orthorhombic EuMnO3 (Pnma) by r2SCAN0 → net magnetization 0.40 μB per atom